Simulation summary

orthorhombic scandium germanide (Sc$_{3}$Ge$_{5}$) (space group Fdd2, #43) by r²SCAN => cell volume per atom 19 A^3/atom
orthorhombic intermetallic Ca$_{4}$Pd$_{3}$Zn (space group Pmm2, #25) by r²SCAN => reflectance at 450 nm 48 %, reflectance at 550 nm 58 %, reflectance at 633 nm 59 %, reflectance at 650 nm 60 %
monoclinic lithium magnesium chloride (LiMgCl$_{3}$) (space group C2/m, #12) by r²SCAN => Mg NQCC (absolute value) 1.24 MHz, Mg NQR frequency ν$_{NQR}$ (highest line) 0.365 MHz
Rb3CeF8 (space group I4/mmm, #139) by r²SCAN => net spin moment 0.1 μB/atom